1. La₂S₂Se₉Y₄ (Pm), nonmagnetic calculation: r2SCAN bulk modulus 70 GPa